Computed values

| Crystal | Space group | Method | Result |
|---|---|---|---|
| Ba3 Ga2 H6 O18 P6 | R-3 | DFT (r2SCAN) | density-of-states mass of conduction electrons 0.80 m_0; effective density of states for electrons at T = 300 K 1.8e+19 cm^-3; energy separation between the two lowest conduction bands 0.59 eV; valence-band hole effective mass 4.8 m_0; hole density-of-states effective mass 3.8 m_0; NV (300 K) 1.9e+20 cm^-3 |
| Hf3TiC2Sb2 | P3m1 | DFT (r2SCAN) | calculated SOC-corrected band gap 0.00 eV |
| Cs2TaSeBr5 | I4mm | r2SCAN+rVV10 shifted to the HSE06 gap | RI at 589 nm (polarization ⊥ c) 2.10; index of refraction for c-polarized light (589 nm) 2.34 |
| Ba5 Mg1 | C2/m | DFT (r2SCAN) | ΔEf -0.02 eV/atom |
| AlNb3(AsO4)6 | R3 | DFT (r2SCAN) | density-of-states mass of conduction electrons 8.0 m_0; effective density of states for electrons at T = 300 K 5.7e+20 cm^-3; energy separation between the two lowest conduction bands 0.01 eV; valence-band hole effective mass 14 m_0; hole density-of-states effective mass 14 m_0; NV (300 K) 1.4e+21 cm^-3 |
| Ca2 Ga1 Ir1 Rh1 | Imm2 | DFT (r2SCAN) | bulk elastic modulus 93 GPa |
| Ba5 Cl6 O4 Si1 | C2/c | DFT (r2SCAN) | density-of-states mass of conduction electrons 0.60 m_0; effective density of states for electrons at T = 300 K 1.2e+19 cm^-3; energy separation between the two lowest conduction bands 0.16 eV; valence-band hole effective mass 7.3 m_0; hole density-of-states effective mass 5.3 m_0; NV (300 K) 3.1e+20 cm^-3 |
| EuGe | Cmcm | DFT (r2SCAN) | ⟨q_Bader⟩(Eu) 1.20 e; ⟨q_Bader⟩(Ge) -1.20 e |